DFT results

compound; space group; method; result
Zr₆FeZn₅ intermetallic; Immm, No. 71; r²SCAN; "average Zr Bader charge 1.15 e; average Fe Bader charge -1.37 e; average Zn Bader charge -1.10 e"
La₃Y intermetallic; I4/mmm, No. 139; r²SCAN; "average La Bader charge -0.05 e; average Y Bader charge 0.16 e"
YNi2GeSi; I4mm; r²SCAN; "average Y Bader charge 1.74 e; average Ni Bader charge -0.50 e; average Ge Bader charge -0.60 e; average Si Bader charge -0.14 e"
Ge3 Pb1 Se4; Pm, No. 6; r2SCAN+rVV10; "average Pb Bader charge 0.91 e; average Ge Bader charge 0.67 e; average Se Bader charge -0.73 e"
Y3Zn2Ge4; C2/m; r²SCAN; "average Y Bader charge 1.60 e; average Zn Bader charge -0.04 e; average Ge Bader charge -1.18 e"
C₉H₁₀F₆O₅; P2₁, No. 4; r2SCAN+rVV10; "average C Bader charge 0.90 e; average H Bader charge 0.18 e; average O Bader charge -1.17 e; average F Bader charge -0.67 e"
Y₄Ni₂InSn₄ intermetallic; C2/m, No. 12; r²SCAN; "average Y Bader charge 1.58 e; average Ni Bader charge -0.73 e; average In Bader charge -0.69 e; average Sn Bader charge -1.04 e"
Mg₄Zr₅ intermetallic; I4/mmm, No. 139; r²SCAN; "average Mg Bader charge 1.19 e; average Zr Bader charge -0.96 e"
Ta₄Rh₃Pd₉ intermetallic; P6̄m2, No. 187; r²SCAN; "average Ta Bader charge 1.60 e; average Rh Bader charge -0.61 e; average Pd Bader charge -0.51 e"
Ge1 La2 P3 Pd4; P4mm, No. 99; r²SCAN; "average La Bader charge 1.62 e; average Pd Bader charge -0.33 e; average Ge Bader charge -0.06 e; average P Bader charge -0.62 e"
lanthanum iron germanide (LaFe₄Ge₆); I4̄2m, No. 121; r²SCAN; "average La Bader charge 1.47 e; average Fe Bader charge -0.03 e; average Ge Bader charge -0.23 e"
Ni5Ga2Sn; I4/mmm; r²SCAN; "average Ni Bader charge -0.23 e; average Ga Bader charge 0.32 e; average Sn Bader charge 0.52 e"
gamma-Zn3(PO4)2; P21/c; r²SCAN; "average Zn Bader charge 1.44 e; average P Bader charge 3.88 e; average O Bader charge -1.51 e"
lanthanum titanium sulfide (LaTiS₃); Pnma, No. 62; r²SCAN; "average La Bader charge 1.90 e; average Ti Bader charge 1.72 e; average S Bader charge -1.21 e"
Fe₇Co intermetallic; C2/m, No. 12; r²SCAN; "average Fe Bader charge 0.04 e; average Co Bader charge -0.27 e"
lead selenide (Pb₂Se₅); P1, No. 1; r2SCAN+rVV10; "average Pb Bader charge 0.98 e; average Se Bader charge -0.39 e"
La9Sb16Br3; P63/m; r2SCAN+rVV10; "average La Bader charge 1.57 e; average Sb Bader charge -0.75 e; average Br Bader charge -0.70 e"
Ba6 Cl3 P2 Rh1; C2/m, No. 12; r2SCAN+rVV10; "average Ba Bader charge 1.32 e; average Rh Bader charge -1.58 e; average P Bader charge -1.86 e; average Cl Bader charge -0.88 e"
BaAgGa2Sn; Imm2; r²SCAN; "average Ba Bader charge 1.26 e; average Ag Bader charge -0.59 e; average Ga Bader charge -0.22 e; average Sn Bader charge -0.22 e"
La8AgIn2; Immm; r²SCAN; "average La Bader charge 0.65 e; average Ag Bader charge -1.74 e; average In Bader charge -1.73 e"
NH4F·NH3; Pca21; r2SCAN+rVV10; "average N Bader charge -1.25 e; average H Bader charge 0.48 e; average F Bader charge -0.82 e"
La₆RuAg₅ intermetallic; Cmmm, No. 65; r²SCAN; "average La Bader charge 1.27 e; average Ru Bader charge -1.83 e; average Ag Bader charge -1.15 e"
lanthanum cobalt sulfide (La₁₂Co₅S); C2/m, No. 12; r2SCAN+rVV10; "average La Bader charge 0.73 e; average Co Bader charge -1.47 e; average S Bader charge -1.44 e"
Rb2CaGeI6; Fm-3m; r2SCAN+rVV10; "average Rb Bader charge 0.89 e; average Ca Bader charge 1.49 e; average Ge Bader charge 0.83 e; average I Bader charge -0.68 e"